Simulation summary

rev-vdW-DF2 gives substitutional O at a lattice site 4.5 Å below the stepped Rh(211) surface (O relaxes off the site) a height h of O above the top atoms of the bare surface of -3.61 Å, an off-center displacement of O of 0.99 Å, a d_min(O–Rh) of 1.99 Å, a net charge on oxygen (Bader partitioning) of -0.75 e and a maximum relaxation distance of any host atom of 0.06 Å. rev-vdW-DF2 predicts that O(ads) on the Si-terminated (110) face of Mo₃Si (1.5 O atoms/nm², most stable site) has a height h of O above the top atoms of the bare surface of 0.91 Å, a d_min(O–Si) of 1.71 Å, a d_min(O–Mo) of 2.13 Å and a net charge on oxygen (Bader partitioning) of -1.32 e. rev-vdW-DF2 predicts that the transition state for O penetration into the Si-terminated CoSi₂(111) surface (2.0 O atoms/nm², between its most stable site up to 2.58 Å deep and that 2.58 to 5.16 Å deep) has a height h of O above the top atoms of the bare surface of -2.92 Å, a d_min(O–Si) of 1.70 Å, a d_min(O–Co) of 1.88 Å and a net charge on oxygen (Bader partitioning) of -1.54 e. rev-vdW-DF2 gives Al/Ru-terminated RuAl(110) with one Ru atom in the outermost plane replaced by O (O relaxes off the site) (remark: metastable, as the impurity lies lower away from the site) a height h of O above the top atoms of the bare surface of 0.58 Å, an off-center displacement of O of 1.54 Å, a d_min(O–Al) of 1.87 Å, a d_min(O–Ru) of 2.10 Å, a net charge on oxygen (Bader partitioning) of -1.47 e and a maximum relaxation distance of any host atom of 0.46 Å. rev-vdW-DF2 predicts that one oxygen atom incorporated substitutionally on the silicon sublattice of TiSi₂ (C54 phase) 0.5 Å below the Si/Ti-terminated (131) surface (axes a < b < c, O relaxes off the site) has a height h of O above the top atoms of the bare surface of 0.80 Å, an off-center displacement of O of 2.23 Å, a d_min(O–Si) of 1.68 Å, a d_min(O–Ti) of 1.87 Å, a net charge on oxygen (Bader partitioning) of -1.38 e and a maximum relaxation distance of any host atom of 0.55 Å. rev-vdW-DF2 predicts that atomic oxygen on Al(111) (2.0 O atoms/nm², most stable site) has a height h of O above the top atoms of the bare surface of 0.78 Å, a d_min(O–Al) of 1.86 Å and a net charge on oxygen (Bader partitioning) of -1.75 e. rev-vdW-DF2 gives a single O-for-Si substitution 0.4 Å under the terminating Sc plane of ScSi(010) (axes c < a < b, O relaxes off the site) (remark: metastable, as a structure with a displaced host atom lies lower) a height h of O above the top atoms of the bare surface of 0.94 Å, an off-center displacement of O of 1.74 Å, a d_min(O–Sc) of 1.94 Å, a net charge on oxygen (Bader partitioning) of -1.26 e and a maximum relaxation distance of any host atom of 0.30 Å. rev-vdW-DF2 gives the O_Ni defect 4.2 Å beneath the Al/Ni-terminated (110) surface of NiAl (O relaxes off the site) a height h of O above the top atoms of the bare surface of -4.17 Å, an off-center displacement of O of 1.18 Å, a d_min(O–Al) of 1.99 Å, a d_min(O–Ni) of 2.00 Å, a net charge on oxygen (Bader partitioning) of -1.70 e and a maximum relaxation distance of any host atom of 0.30 Å. rev-vdW-DF2 predicts that atomic oxygen on Pd(100) (1.6 O atoms/nm², most stable site) has a height h of O above the top atoms of the bare surface of 0.91 Å, a d_min(O–Pd) of 2.14 Å and a net charge on oxygen (Bader partitioning) of -0.72 e. rev-vdW-DF2 gives a single O-for-Ir substitution 0.8 Å under the terminating Si plane of IrSi(011) (axes b < a < c, O relaxes off the site) a height h of O above the top atoms of the bare surface of 0.94 Å, an off-center displacement of O of 1.92 Å, a d_min(O–Si) of 1.72 Å, a net charge on oxygen (Bader partitioning) of -1.54 e and a maximum relaxation distance of any host atom of 1.12 Å. rev-vdW-DF2 predicts that the transition state for inward diffusion of O at IrAl(110) with mixed Al/Ir termination (the most weakly bound atom of an adsorbed layer of 9.8 O atoms/nm² (5 per cell), with the others left on the surface, between its most stable site up to 2.15 Å deep and that 2.15 to 4.3 Å deep) (remark: the saddle leads to a state with a displaced host atom) has a height h of O above the top atoms of the bare surface of -2.12 Å, a d_min(O–Al) of 1.78 Å, a d_min(O–Ir) of 1.96 Å, a distance from O to its nearest O neighbor in the adlayer of 3.44 Å and a net charge on oxygen (Bader partitioning) of -1.31 e. rev-vdW-DF2 predicts that the transition state for diffusion of O into the Al-terminated θ-CuAl2(001) surface (the most weakly bound atom of an adsorbed layer of 5.5 O atoms/nm² (4 per cell), with the others left on the surface, between its most stable site on the surface and that up to 2.15 Å deep) has a height h of O above the top atoms of the bare surface of -0.76 Å, a d_min(O–Al) of 1.81 Å, a distance from O to its nearest O neighbor in the adlayer of 2.49 Å and a net charge on oxygen (Bader partitioning) of -1.75 e. rev-vdW-DF2 gives the Al/Sc-terminated (111) face of Al₃Sc with one oxygen atom substituted at a top-layer aluminum site (O relaxes off the site) (remark: metastable, as a structure with a displaced host atom lies lower) a height h of O above the top atoms of the bare surface of -0.11 Å, an off-center displacement of O of 1.50 Å, a d_min(O–Al) of 1.79 Å, a d_min(O–Sc) of 1.99 Å, a net charge on oxygen (Bader partitioning) of -1.49 e and a maximum relaxation distance of any host atom of 0.52 Å. rev-vdW-DF2 predicts that a single O_Si defect 4.4 Å beneath the Si-terminated t-WSi₂(112) surface (O relaxes off the site) has a height h of O above the top atoms of the bare surface of -2.74 Å, an off-center displacement of O of 1.67 Å, a d_min(O–Si) of 1.71 Å, a net charge on oxygen (Bader partitioning) of -1.38 e and a maximum relaxation distance of any host atom of 0.58 Å. rev-vdW-DF2 gives O at a subsurface interstitial site of Ir(111) (1.7 O atoms/nm², most stable site up to 2.15 Å deep) a height h of O above the top atoms of the bare surface of -0.24 Å, a d_min(O–Ir) of 1.96 Å and a net charge on oxygen (Bader partitioning) of -0.86 e. rev-vdW-DF2 gives O in place of one N atom in the top plane of the TiN(100) surface a height h of O above the top atoms of the bare surface of -0.01 Å, an off-center displacement of O of 0.01 Å, a d_min(O–Ti) of 2.21 Å, a net charge on oxygen (Bader partitioning) of -1.37 e and a maximum relaxation distance of any host atom of 0.10 Å. rev-vdW-DF2 gives O in place of one Si atom in the top plane of the Mo/Si-terminated tetragonal MoSi2(110) surface (O relaxes off the site) a height h of O above the top atoms of the bare surface of 0.72 Å, an off-center displacement of O of 1.65 Å, a d_min(O–Si) of 1.66 Å, a net charge on oxygen (Bader partitioning) of -1.38 e and a maximum relaxation distance of any host atom of 0.30 Å. rev-vdW-DF2 gives substitutional O at the Co site 4.3 Å below the Co/Si-terminated CoSi(100) surface (O relaxes off the site) a height h of O above the top atoms of the bare surface of -4.91 Å, an off-center displacement of O of 1.11 Å, a d_min(O–Si) of 1.75 Å, a d_min(O–Co) of 1.97 Å, a net charge on oxygen (Bader partitioning) of -1.55 e and a maximum relaxation distance of any host atom of 0.20 Å. rev-vdW-DF2 predicts that the transition state for diffusion of O into the Si-terminated MnP-type RhSi(011) surface (axes b < a < c, 1.3 O atoms/nm², between its most stable site up to 2.15 Å deep and that 2.15 to 4.3 Å deep) has a height h of O above the top atoms of the bare surface of -2.79 Å, a d_min(O–Si) of 1.73 Å, a d_min(O–Rh) of 2.07 Å and a net charge on oxygen (Bader partitioning) of -1.50 e. rev-vdW-DF2 gives O_Al in the surface plane of γ-TiAl(110) (Al termination) (indices of the four-atom cell, O relaxes off the site) a height h of O above the top atoms of the bare surface of 0.16 Å, an off-center displacement of O of 1.44 Å, a d_min(O–Al) of 1.83 Å, a d_min(O–Ti) of 1.96 Å, a net charge on oxygen (Bader partitioning) of -1.40 e and a maximum relaxation distance of any host atom of 0.59 Å. rev-vdW-DF2 predicts that a single O-for-Pt substitution 4.0 Å under the terminating Si plane of PtSi(011) (axes b < a < c, O relaxes off the site) has a height h of O above the top atoms of the bare surface of -4.54 Å, an off-center displacement of O of 1.14 Å, a d_min(O–Si) of 1.76 Å, a net charge on oxygen (Bader partitioning) of -1.67 e and a maximum relaxation distance of any host atom of 0.31 Å. rev-vdW-DF2 gives O_Nb in Nb(110) (site depth 2.2 Å) (O relaxes off the site) (remark: metastable, as a structure with a displaced host atom lies lower) a height h of O above the top atoms of the bare surface of -3.33 Å, an off-center displacement of O of 1.49 Å, a d_min(O–Nb) of 2.12 Å, a net charge on oxygen (Bader partitioning) of -1.28 e and a maximum relaxation distance of any host atom of 0.31 Å. rev-vdW-DF2 gives the O_Si defect 5.0 Å beneath the Ni/Si-terminated (010) surface of NiSi (axes b < a < c, O relaxes off the site) a height h of O above the top atoms of the bare surface of -5.11 Å, an off-center displacement of O of 0.82 Å, a d_min(O–Si) of 1.87 Å, a d_min(O–Ni) of 1.99 Å, a net charge on oxygen (Bader partitioning) of -1.37 e and a maximum relaxation distance of any host atom of 0.34 Å.